{"compound": "Ti4MnAl3", "space_group": "P4/mmm, #123", "system": "spin-restricted", "method": "DFT (r2SCAN)", "ρ_calc [g/cc]": 4.47, "E_coh per atom [eV/atom]": 4.39, "D(E_F) [per eV per atom]": 0.903}
{"compound": "La8Fe4Ti4SiAs3N12", "space_group": "P4mm, #99", "method": "DFT (r2SCAN)", "ρ_calc [g/cc]": 6.31, "energy above the lowest-energy combination of other phases [meV/atom]": 49, "E_coh per atom [eV/atom]": 5.81, "D(E_F) [per eV per atom]": 0.06}
{"compound": "Li3O", "space_group": "P6_3/mcm, #193", "method": "DFT (r2SCAN)", "ρ_calc [g/cc]": 0.86, "energy above the lowest-energy combination of other phases [meV/atom]": 216, "E_coh per atom [eV/atom]": 3.16, "D(E_F) [per eV per atom]": 0.24}
{"compound": "Ruddlesden-Popper Ba2RuO4", "method": "DFT (r2SCAN)", "ρ_calc [g/cc]": 6.74, "energy above the lowest-energy combination of other phases [meV/atom]": -8, "D(E_F) [per eV per atom]": 0.30}
{"compound": "Zn2In2Se5", "space_group": "P21", "method": "r²SCAN+rVV10", "ρ_calc [g/cc]": 5.38, "energy above the lowest-energy combination of other phases [meV/atom]": 13, "E_coh per atom [eV/atom]": 3.21}
{"compound": "CaMgGe2", "space_group": "I4/mmm, #139", "method": "DFT (r2SCAN)", "ρ_calc [g/cc]": 4.15, "energy above the lowest-energy combination of other phases [meV/atom]": 251, "E_coh per atom [eV/atom]": 3.17, "D(E_F) [per eV per atom]": 0.42}
{"compound": "Mn2O3", "space_group": "C2/c, #15", "expt.": "Mn2O3 (bixbyite, Tl2O3 type, Ia-3): density = 5.032 g/cm³ (298 K, X-ray density)", "method": "r²SCAN+U", "ρ_calc [g/cc]": 5.06}
{"compound": "Ca3SnO4", "space_group": "P-1", "method": "DFT (r2SCAN)", "ρ_calc [g/cc]": 4.14, "energy above the lowest-energy combination of other phases [meV/atom]": 99, "E_coh per atom [eV/atom]": 5.31}
{"compound": "TiO2", "space_group": "P-3m1, #164", "expt.": "TiO2 (rutile, P42/mnm): density = 4.26 g/cm³ (specific gravity)", "method": "r²SCAN+U", "ρ_calc [g/cc]": 3.61}
{"compound": "Sr2FeCrO5", "space_group": "Ima2, #46", "method": "r²SCAN+U", "ρ_calc [g/cc]": 5.02}
{"compound": "YInW2N6", "space_group": "Pmc2_1, #26", "method": "DFT (r2SCAN)", "ρ_calc [g/cc]": 8.85, "energy above the lowest-energy combination of other phases [meV/atom]": 69, "E_coh per atom [eV/atom]": 5.82}
{"compound": "CrP2O7", "space_group": "P-1, #2", "method": "r²SCAN+U", "ρ_calc [g/cc]": 3.07, "energy above the lowest-energy combination of other phases [meV/atom]": 38}
{"compound": "CoScVS4", "space_group": "C2/m, #12", "method": "r²SCAN+rVV10", "ρ_calc [g/cc]": 3.56, "energy above the lowest-energy combination of other phases [meV/atom]": 87, "E_coh per atom [eV/atom]": 5.09}
{"compound": "FePtAl2", "space_group": "Fm-3m, #225", "method": "DFT (r2SCAN)", "ρ_calc [g/cc]": 9.59, "energy above the lowest-energy combination of other phases [meV/atom]": 75, "E_coh per atom [eV/atom]": 5.07, "D(E_F) [per eV per atom]": 0.32}
{"compound": "CaScCF", "space_group": "R-3m, #166", "method": "DFT (r2SCAN)", "ρ_calc [g/cc]": 2.80, "E_coh per atom [eV/atom]": 5.24, "D(E_F) [per eV per atom]": 0.105}
{"compound": "SrVO3F", "space_group": "P-62c", "method": "DFT (r2SCAN)", "ρ_calc [g/cc]": 3.97, "energy above the lowest-energy combination of other phases [meV/atom]": 5, "E_coh per atom [eV/atom]": 5.82}
{"compound": "FeTe2", "space_group": "C2/m, #12", "expt.": "FeTe2 (Pnnm): cohesive energy = 3.02 eV per atom (atomization enthalpy at 298 K, from formation enthalpy); FeTe2 (frohbergite, Pnnm): density = 8.067 g/cm³ (calculated from X-ray cell)", "method": "r²SCAN+rVV10", "ρ_calc [g/cc]": 7.89, "energy above the lowest-energy combination of other phases [meV/atom]": 46, "E_coh per atom [eV/atom]": 3.37, "D(E_F) [per eV per atom]": 0.33}
{"compound": "LiFe(SO4)F", "space_group": "P-1, #2", "expt.": "LiFe(SO4)F (triclinic, P-1): density = 3.23 g/cm³", "method": "r²SCAN+U", "ρ_calc [g/cc]": 3.32, "energy above the lowest-energy combination of other phases [meV/atom]": 18}
{"compound": "YScO2(O2)", "space_group": "P-1, #2", "method": "DFT (r2SCAN)", "ρ_calc [g/cc]": 4.69}
{"compound": "HfNb2O5", "space_group": "P-1, #2", "method": "DFT (r2SCAN)", "ρ_calc [g/cc]": 6.64, "energy above the lowest-energy combination of other phases [meV/atom]": 58, "E_coh per atom [eV/atom]": 7.17}
{"compound": "Li8Mn3Ge4O15", "space_group": "Cm, #8", "method": "r²SCAN+U", "ρ_calc [g/cc]": 3.72, "energy above the lowest-energy combination of other phases [meV/atom]": 52}
{"compound": "Ni2V2O7", "space_group": "Fdd2", "method": "r²SCAN+U", "ρ_calc [g/cc]": 3.89, "energy above the lowest-energy combination of other phases [meV/atom]": 65}
{"compound": "BaMn4As2Te2", "space_group": "I4/mmm, #139", "method": "r²SCAN+rVV10", "ρ_calc [g/cc]": 5.56, "E_coh per atom [eV/atom]": 3.82}
{"compound": "Ga6B", "space_group": "C2/m, #12", "method": "DFT (r2SCAN)", "ρ_calc [g/cc]": 5.83, "energy above the lowest-energy combination of other phases [meV/atom]": 44, "E_coh per atom [eV/atom]": 3.27, "D(E_F) [per eV per atom]": 0.15}